DFT results

According to r²SCAN, the (100) surface of luzonite Ga3AlAs4 (P-43m) has a surface energy of 0.96 J/m².
At the r2SCAN+rVV10 with HSE06 band edges level, P-62m TaN(10-10) on P3121 AlAsO4(0001) (remark: this method failed a lab check: a barrier's change between two metals on one substrate) shows an electron barrier of 1.14 eV and a hole barrier of 5.09 eV.
According to r2SCAN with hybrid band edges, the Si₀.₈Lu₀.₂O₁.₉/GaN interface (remark: a learned potential made the glass; this method failed a lab check: barrier for electrons) has an electron barrier of 3.36 eV.
According to r2SCAN+rVV10 with HSE06 band edges, an arsenene/MgAl₂Se₄ heterobilayer has an electron barrier from the lower sheet into the upper of -0.303 eV.
According to r2SCAN+rVV10 with HSE06 band edges, Pnma MoO3(100) on P42/mnm MgH2(110) has a valence offset (film less substrate) of -2.27 eV and a conduction offset (film less substrate) of -3.94 eV.
According to HSE06+SOC, GaAs/AlAs0.75P0.25 on AlAs0.75P0.25(001) has an electron barrier from the first layer into the second of -0.0696 eV, a hole barrier from the first layer into the second of 0.713 eV, a calculated first layer's gap of 1.34 eV and a calculated second layer's gap of 1.99 eV.
According to r2SCAN+rVV10, the L12 ThRh₃(110)/cubic CsCl(110) interface has a shortest distance across of 2.97 Å and an interface dipole of 1.16 eV.
At the derived from HSE06 and from an estimate of the branch point (r2SCAN) level, As1 Ba1 F1 Zn1 (P4/nmm, tetragonal) shows a shifted height of the branch point above the valence-band top of 0.139 eV.
At the r2SCAN+rVV10 with HSE06 band edges level, the cubic Ge(110)/cubic La₂O₃(110) interface shows a valence offset (film less substrate) of 3.01 eV and a conduction offset (film less substrate) of -1.23 eV.
According to r2SCAN+rVV10, the cubic Sc₃InN(110)/SiC(110) [F-43m] interface (remark: this method failed a lab check: work of separation) has a work of separation of 3.14 J/m².
According to r2SCAN+rVV10, the hexagonal Li₃P(0001)/rhombohedral RbHoSe₂(0001) interface has a work of separation of 0.417 J/m², a shortest distance across of 2.54 Å and an interface dipole of 3.24 eV.
According to r2SCAN+rVV10, Fd-3m Si(100) on Pm-3m CsAu(100) has a work of separation of 1.56 J/m², a shortest distance across of 2.41 Å and an interface dipole of 0.537 eV.
At the r2SCAN+rVV10 level, the tetragonal LiOH(001)/rhombohedral LaAlO₃(01-12) interface shows a shortest distance across of 0.994 Å.
According to r2SCAN+rVV10, the hexagonal Nb₃Se₄(11-20)/rhombohedral PtTe(0001) interface, fit 2 has a work of separation of 0.420 J/m², a shortest distance across of 2.97 Å and a contact potential of -0.0866 eV.
At the r2SCAN+rVV10 with HSE06 band edges level, the tetragonal Cu₂ZnGeS₄(001)/rhombohedral BaSnF₆(10-10) interface shows a valence offset (film less substrate) of 6.10 eV and a conduction offset (film less substrate) of 0.00561 eV.
According to r2SCAN+rVV10 with HSE06 band edges, rhombohedral CaCN₂(01-12) with an orthorhombic Ag₃Sn(100) overlayer (remark: this method failed a lab check: a barrier's change between two metals on one substrate) has an electron barrier of 2.79 eV and a hole barrier of 2.06 eV.